Calculated properties

* ZrSi2O6 (No. 15), partner: Zn(0001), face: (1 1 0): r2SCAN with HSE06's edges ΦBn (Zn(0001) contact, r2SCAN with HSE06 band edges) 2.52 eV, r2SCAN hole SBH in contact with Zn(0001) using band edges from HSE06 4.26 eV